Computed values

When the (10-10) surface of SrMgPt2Si2 [P-3m1] (11.0 Å film) is calculated with HSE06, the calculated E_gap is 0.00 eV.
When a (100) slab of O3TiW [C2/m] (film thickness 10.4 Å) is calculated with r²SCAN+D3(BJ), the calculated E_gap is 0.00 eV.
We ran PBEsol on C7Hf4Nb2Ta [Cm] and found that its calculated E_gap is 0.00 eV.
We ran HSE06 on Ge2NiPdPt2 [P3m1] and found that its calculated E_gap is 0.00 eV.
When BrC2CsN2Ni [I4/mmm] is calculated with PBEsol, the calculated E_gap is 0.37 eV.
We ran MN12-SX on Cs3GaAs2 [C2/c] and found that its calculated E_gap is 1.08 eV.
We ran PBEsol on a (100) slab of AgIn8 [I4/mmm] (film thickness 14.7 Å) and found that its calculated E_gap is 0.00 eV.
When RbKCdSn [Amm2] is calculated with SCAN, the calculated E_gap is 0.22 eV.
We ran r²SCAN+SOC on the (110) surface of Ag2Cu7 [Immm] (6.3 Å film) and found that its calculated E_gap is 0.00 eV.
When the (110) surface of CsBr2 [I4/mmm] (13.8 Å film) is calculated with r²SCAN, the calculated E_gap is 2.20 eV.
We ran HSE06 on the (100) surface of La3Bi7 [Cmmm] (9.7 Å film) and found that its calculated E_gap is 0.00 eV.
We ran HSE06 on FeNiPdPt [R3m] and found that its calculated E_gap is 0.00 eV.